Computed values

1. Al3Pd2 [P-3m1, No. 164], freestanding nanowire (growth direction [2-1-10], diameter 0.49 nm), 5 atoms/cell, cell formula Al3Pd2, 300 K, I ∥ wire axis: PBEsol on rescaled r2SCAN geometries (remark: not checked against measurements; partly reconstructed from the ideal cut) Sharvin conductance 3.00 G₀, area-specific ballistic conductance G_bal/A 1.24 ×10¹⁵ S/m², specific ballistic conductance (G/A) divided by its bulk value 2.22, (σ/τ)/(σ/τ)_bulk at equal constant τ 2.43
2. W-decorated Σ9 (114)[1-10] symmetric tilt grain boundary in fcc Rh, substitutional at Rh site, 0.82 solute atoms/nm²: PBEsol + Landauer transport (remark: the same calculation in r2SCAN missed its lab check on pure metals' clean boundaries; may not be converged) solute contribution to the specific grain boundary resistance 0.023 fΩ m², area-normalized resistance 0.442 fΩ m², mean probability of electron backscattering at the interface 51.0 %, Landauer–Büttiker conductance per unit area 1.154 ×10¹⁵ S/m²
3. clean (110) surface of In0.5Ga0.5As, surface Ga atom (bonded to 3 As, and to O of the adsorbate; 0.4 Å below the adsorbate-free surface's top heavy atom) beside reacted H2O2 (split into OH (on As) and OH (on Ga)), surface coverage 0.69 nm⁻²: r2SCAN+rVV10 (remark: the alloy is an ordered stand-in; other products may be lower) length of the shortest gallium–arsenic bond 2.48 angstrom, longest Ga–As bond length 2.49 angstrom, surface–adsorbate Ga–O bond length 1.87 angstrom
4. amorphous In-Ga-Zn oxide (In:Ga:Zn = 5:1:3), In atom (bonded to 5 O; 3.90 Å from the defect) at an O vacancy holding two H (charge +2; as one H on metal and a hydroxyl; the missing O was bonded to 2 In and 2 Zn; nearest metals In at 1.9 Å, Zn at 2.1 Å, Zn at 2.2 Å, In at 2.6 Å and Zn at 3.7 Å): HSE06 on r2SCAN geometries (remark: such values missed their lab check, which had only other elements; a learned potential made the glass) ¹¹⁵In quadrupolar coupling constant C_Q 298 MHz
5. Ni2Si [Pnma, No. 62], Mn_Si, Δμ_i ≤ 0 and vacancy E_f ≥ 0 as the only bounds on the rich limits, no limits from other compounds: RPBE on r2SCAN geometries (remark: not checked against measurements) defect formation energy of dissolved Mn, Ni-rich chemical potentials, bulk Mn reference -0.30 eV, defect formation energy of dissolved Mn, Si-rich chemical potentials, bulk Mn reference 1.24 eV
6. BN [F-43m, No. 216], N_B, μ_tot(q = 0) = 0 μB, μ_tot(q = -1) = 1 μB: HSE06 (remark: a lower electronic state was found; from an extrapolated curve; such barriers missed their lab check, and real ones can be far lower) activation barrier for capture of an electron at charge 0, Marcus model 0.17 eV
7. rutile SnO2 [P42/mnm], Cr on Sn's site, charge +2, spin 1, about C2v symmetry, nucleus: Sn with 6 O at 2.02 to 2.24 Å, 3.58 Å from the atom with the most spin, mean of 2 alike: r2SCAN on HSE06 geometries (remark: the isotropic part lacks core polarization) Fermi contact term of the ¹¹⁹Sn hyperfine interaction -27.5 MHz, ¹¹⁹Sn dipolar hyperfine coupling T (A∥ = a_iso + 2T) -0.88 MHz
8. wurtzite GaN, B_Ga–Cd_Ga complex, charge 0, spin 1/2, about C1 symmetry, nucleus: N with 1 B at 1.61 Å, 2 Ga at 2.03 to 2.04 Å and 1 Cd at 2.35 Å, with the most spin: HSE06 ¹⁴N Fermi contact hyperfine constant 27.0 MHz, ¹⁴N anisotropic hyperfine constant b (A∥ = a + 2b) 31.4 MHz, ¹⁴N nuclear quadrupole coupling constant 3.94 MHz, EFG asymmetry parameter η 0.33, N↑ − N↓ in the atom's Voronoi cell 0.655 electrons, s-orbital spin population in the atom's PAW sphere 0.018 electrons
9. uncovered (111) face of iridium, band of the antisymmetric Ru-C stretch of CH bonded to two C and Ru (mixed with the skeletal bend at CH bonded to two C and Ru; the higher in wavenumber of 2 such; 3 modes per cell) at the reacting site after the step Ru(EtCp)2 → C14H17Ru* + H* (Ru(EtCp)2 dissociates at a C-H bond of an ethyl's CH3), slab model with a cell area of 1.0 nm²: rev-vdW-DF2 (remark: the product may have lower forms) average length of the bonds undergoing the stretching vibration 2.187 angstrom
10. bare Al(111), Cl atom (bonded to Al of the surface) of reacted Si2Cl6 (split into Cl5Si2 (on Al) and Cl (on Al)), coverage 0.91 per nm²: r2SCAN ΔSCF on r2SCAN+rVV10 geometries (remark: its lab check passed, but had no case like this; other products may be lower) Cl 2p3/2 binding energy (referenced to the Fermi level, calibrated to one measured line) 198.17 eV
11. rutile TiO2, Ag_Ti, charge -2, spin 1/2, about C2h symmetry, nucleus: Ag with 6 O at 2.10 to 2.30 Å, part of the defect and with the most spin: HSE06 (remark: transition-metal guests' couplings missed their lab check; the orbital term is left out, and may be large) ¹⁰⁷Ag A-tensor principal component (smallest in magnitude) 18.9 MHz, intermediate-magnitude principal value of the ¹⁰⁷Ag hyperfine tensor 91.7 MHz, strongest principal component of the silver-107 hyperfine interaction 148 MHz, A_iso core-polarization term for ¹⁰⁷Ag 21.6 MHz
12. bare wurtzite ZnO(10-10), ordered monolayer of the thiol C6H6S (R-SH → RS* + H*, R = phenyl, H* on a surface anion), coverage 2.98 molecules nm⁻², 1 per surface cell: r2SCAN+rVV10 on rev-vdW-DF2 geometries (remark: this kind of calculation missed its lab check; such changes were mostly too negative) WF shift vs. uncoated substrate (flat-band vacuum-level step) -0.60 eV
13. non-crystalline In-Zn oxide of metal composition In:Zn = 5:1, O atom (bonded to 2 In and 2 Zn; 3.18 Å from the defect) at interstitial H (charge -1; as H on metal; nearest metals In at 1.9 Å, In at 2.0 Å, In at 2.9 Å, In at 3.1 Å and In at 3.3 Å): LAK on r2SCAN geometries (remark: such values missed their lab check; a learned potential made the glass; usually not the lowest form at this charge; includes a lasting rearrangement of the glass) ¹⁷O quadrupole coupling C_Q (eQV_zz/h) 3.47 MHz
14. amorphous In-Ga-Zn oxide (In:Ga:Zn = 2:3:1), O atom (bonded to 1 In, 1 Ga and 1 Zn at 1.94 to 2.14 Å), defect-free, quenched sample 4: LAK on r2SCAN geometries (remark: such values missed their lab check; a learned potential made the glass) ¹⁷O quadrupole coupling C_Q (eQV_zz/h) 4.23 MHz
15. gaseous Zr(OEt)4, name: tetraethoxozirconium: binary-encounter-Bethe (BEB) theory on G0W0 levels//ωB97X-D3(BJ) (remark: not checked against measurements) electron-impact TICS at 10 eV 0.0692 Å², electron-impact TICS at 12 eV 1.29 Å², electron-impact TICS at 15 eV 4.55 Å², electron-impact TICS at 20 eV 12.3 Å², electron-impact TICS at 30 eV 23.6 Å², electron-impact TICS at 50 eV 33.4 Å²
16. C_i near the nitrided SiO2/4H-SiC(11-20) interface, in a-SiO2, 5.3 Å from interface 2, bonded to 1 O + 1 Si for q = +2 and 1 O + 2 Si for q = -1: HSE06 (remark: one site in one model; a metastable level; includes a wider rearrangement of the stack; this method missed its lab check; includes rebonding) vertical transition level for charge +2 to +1 above the VBM of 4H-SiC 2.63 eV, E_relax after vertical transition (+2 → +1) 2.17 eV, mass-weighted structural difference between the equilibrium geometries in charge states +2 and +1 8.4 amu^½ Å